## ZnInGaO4 (IGZO) in R3m, #160, F-on-O substitution, ordered structural model, O site with 1 Ga and 3 Zn nearest neighbors, q = +1
r²SCAN results
displacement of F from the lattice site: 0.22 Å